Calculated properties

[r²SCAN+U, with Eu²⁺ and U = 5 eV] EuCd₂P₂ [P3̄m1], U: 5, valence: 2: r2SCAN+U energy of the highest occupied 4f state = -1.3 eV, position of the lowest unoccupied 4f level (r2SCAN+U) = 9.0 eV